Calculated properties

crystal; theory; remark; result
Ir (001)/CeO2 (111) interface; r2SCAN+rVV10; this method failed a lab check: a work of adhesion's change between two substrates; "reversible work per unit area to separate the interface into two free surfaces 1.81 J m-2; metal–substrate work of adhesion W_a (not exceeding 2σ_metal) 1.81 J m-2; contact angle θ 119 deg"
Au (001)/baddeleyite-type HfO2 (111) interface; r2SCAN+rVV10; this method failed a lab check: a work of adhesion's change between two substrates; "reversible work per unit area to separate the interface into two free surfaces 0.74 J m-2; metal–substrate work of adhesion W_a (not exceeding 2σ_metal) 0.74 J m-2; contact angle θ 118 deg"
Sb (0001)/β-gallia-type Ga2O3 (100) interface; r2SCAN+rVV10; this method failed a lab check: a work of adhesion's change between two substrates; "reversible work per unit area to separate the interface into two free surfaces 0.32 J m-2; metal–substrate work of adhesion W_a (not exceeding 2σ_metal) 0.32 J m-2; contact angle θ 86 deg"
BaB2Se6 (001)/ZnSnAs2 (100); r2SCAN+rVV10; -; "work per unit area to separate the interface into two free surfaces 0.28 J m-2; shortest nearest-neighbor distance across the interface 2.78 angstrom; interface dipole potential step ΔV -0.34 eV"
Fm-3m Ni(111) on P-3c1 Mg4Ta2O9(0001); r2SCAN+rVV10; this method failed a lab check: work of separation; work per unit area to separate the interface into two free surfaces 0.85 J m-2
Pb(001) on HfSi2(101) (C49 structure); r2SCAN+rVV10; -; "reversible work per unit area to separate the interface into two free surfaces 1.19 J m-2; metal–substrate work of adhesion W_a (not exceeding 2σ_metal) 0.93 J m-2; contact angle θ 0 deg; interfacial distance 2.17 angstrom"
Co (0001)/BaF2 (111) interface; r2SCAN+rVV10; this method failed a lab check: a work of adhesion's change between two substrates; "reversible work per unit area to separate the interface into two free surfaces 0.56 J m-2; metal–substrate work of adhesion W_a (not exceeding 2σ_metal) 0.56 J m-2; contact angle θ 141 deg"
NiAl (111)/AgCuS (100); r2SCAN+rVV10; this method failed a lab check: work of separation; work per unit area to separate the interface into two free surfaces 2.09 J m-2
CoS2 (100)/AlInP2 (001) [zincblende (100)]; r2SCAN+rVV10; this method failed a lab check: work of separation; work per unit area to separate the interface into two free surfaces 0.84 J m-2
hexagonal Si3N4 (10-10)/BeS (110); r2SCAN+rVV10; -; "work per unit area to separate the interface into two free surfaces 1.13 J m-2; shortest nearest-neighbor distance across the interface 1.59 angstrom; interface dipole potential step ΔV -0.51 eV"
YCu5 (10-10)/orthorhombic perovskite BaTiO3 (100); r2SCAN+rVV10; this method failed a lab check: work of separation; work per unit area to separate the interface into two free surfaces 2.54 J m-2
Cu (111)/W5Si3 (101) interface; r2SCAN+rVV10; -; "reversible work per unit area to separate the interface into two free surfaces 3.49 J m-2; metal–substrate work of adhesion W_a (not exceeding 2σ_metal) 3.49 J m-2; contact angle θ 28 deg; interfacial distance 1.86 angstrom"
P6/mmm YSi2(10-11) on 4H SiC(11-20); r2SCAN+rVV10; this method failed a lab check: work of separation; work per unit area to separate the interface into two free surfaces 2.09 J m-2
Cu2CdGeSe4 (001)/LaOF (001); r2SCAN+rVV10; -; "work per unit area to separate the interface into two free surfaces 0.57 J m-2; shortest nearest-neighbor distance across the interface 2.24 angstrom; interface dipole potential step ΔV -0.01 eV"
Ta3AlC2 (0001)/Cu2ZnGeSe4 (101); r2SCAN+rVV10; this method failed a lab check: work of separation; work per unit area to separate the interface into two free surfaces 3.15 J m-2
BaNb7O9 (001)/Na4OI2 (001); r2SCAN+rVV10; this method failed a lab check: work of separation; work per unit area to separate the interface into two free surfaces 0.40 J m-2
PtSn (10-10)/Sb2S3 (100); r2SCAN+rVV10; this method failed a lab check: work of separation; work per unit area to separate the interface into two free surfaces 0.45 J m-2
TbTe (100)/Pt2Si (100); r2SCAN+rVV10; -; "work per unit area to separate the interface into two free surfaces 2.19 J m-2; shortest nearest-neighbor distance across the interface 2.68 angstrom; contact potential difference Φ(TbTe) − Φ(Pt2Si) -2.15 eV"
P63mc GaN(11-20) on R-3m Bi2Te3(0001); r2SCAN+rVV10; -; "reversible work per unit area to separate the interface into two free surfaces 0.44 J m-2; distance between the closest film and substrate atoms 2.90 angstrom; interfacial dipole shift 0.62 eV"
F-43m TiPtSn(110) on Pna21 BiInO3(010); r2SCAN+rVV10; -; "work per unit area to separate the interface into two free surfaces 2.33 J m-2; shortest nearest-neighbor distance across the interface 1.79 angstrom; interface dipole potential step ΔV -0.05 eV"
AlGaN2 (010) [wurtzite (10-10)]/BaS3 (001); r2SCAN+rVV10; -; "work per unit area to separate the interface into two free surfaces 0.79 J m-2; shortest nearest-neighbor distance across the interface 1.81 angstrom; interface dipole potential step ΔV -0.36 eV"
Ho (10-10)/cubic ZnS (100); r2SCAN+rVV10; this method failed a lab check: work of separation; work per unit area to separate the interface into two free surfaces 2.81 J m-2
Cs2SnCl6 (110)/ScNiBi (110); r2SCAN+rVV10; -; "work per unit area to separate the interface into two free surfaces 0.88 J m-2; shortest nearest-neighbor distance across the interface 2.31 angstrom; interface dipole potential step ΔV 1.11 eV"
Li (110)/VB (101) interface; r2SCAN+rVV10; -; "reversible work per unit area to separate the interface into two free surfaces 2.36 J m-2; metal–substrate work of adhesion W_a (not exceeding 2σ_metal) 1.10 J m-2; contact angle θ 0 deg; interfacial distance 1.73 angstrom"